Calculated properties

CdMg2S4Zn in P1 by GGA-PBEsol (remark: doubtful: it relaxed to a cell whose proportions differ from the given one's by over 8%) => energy relative to the ordered R3m structure -10.25 meV/atom
HgZnSe2 in Ima2 by vdW-DF-cx (remark: doubtful: it includes the strain energy of another functional's geometry) => energy relative to the ordered R3m structure -6.401 meV/atom